Ti2Mo2S7Te (P3m1), Bi substituting for Ti (3-fold site), 1 in 8 by HSE12s (remark: doubtful) => M_tot per cell 1.866 Bohr magnetons
monoclinic CaAg8Zn4 (#12), neutral point defect Ca_i, relative to the pure elements, supercell of 26 atoms by optPBE-vdW (remark: doubtful: it includes the strain energy of another functional's geometry) => formation enthalpy 2.37 eV
monoclinic CdHg4Zn3Te8 (#8), point defect Au_Hg (site 1 of 4), 1 in every 12 substituted by r²SCAN+rVV10 (remark: doubtful: it includes the strain energy of another functional's geometry) => substitution energy E_sub 0.64 eV
tetragonal Y5PdCu4 (#123) by r²SCAN+D3(BJ) => ΔHf -0.36 eV per atom
Hf4Zr3CN6 (Cm), F substituting for N (site 6 of 6), 1 in 18 by PBEsol => density of states within about 0.4 eV of the Fermi energy 0.302 states/eV per atom
tetragonal Cu5ZnO8 (#119), point defect Cd_Cu (4-fold site), 1 in every 10 substituted by mBEEF => density of states within about 0.4 eV of the Fermi energy 0.308 states/eV per atom, spin polarisation in the vicinity of the Fermi level 51.28 %, M_tot per cell 15 Bohr magnetons, maximum site-projected spin moment 0.943 Bohr magnetons
PtPdGe4 (R-3m), neutral Pd-on-Pt antisite, 24-atom cell, from the pure elements by PBEsol => formation enthalpy 0.31 eV
orthorhombic HgMg2ZnTe4 (#25) by WC => harmonic average of the effective mass of holes over crystal directions 0.262 m_0, ΔH_mix relative to HgZn3Te4 (Pmm2) and HgMg3Te4 (Pmm2) 7.026 meV/atom
BiInSb2Se6 (Cm), sheet, 2 layers by rVV10 => cleavage energy Ecl 0.42 J/m²
monoclinic Ca3Ga2P4 (#15), point defect Pb_Ga, Pb doping level: 25% by rev-vdW-DF2 => calculated widest DOS gap near the Fermi level EF 0.292 eV, calculated HOMO-LUMO gap 0.000 eV
cubic PtAg7 (#225) by r²SCAN+SOC => density of states within about 0.4 eV of the Fermi energy 0.234 states/eV per atom
triclinic TaReS4 (#2) by MGGAC => density of states within about 0.4 eV of the Fermi energy 0.248 states/eV per atom